Simulation summary

crystal  symmetry  method  elastic constant (C11) [GPa]  elastic constant (C12) [GPa]  elastic constant (C13) [GPa]  elastic constant (C22) [GPa]  elastic constant (C23) [GPa]  elastic constant (C33) [GPa]
SrCa2IrO5  Immm  DFT (r2SCAN)  374  43.5  68.4  234  86.4  264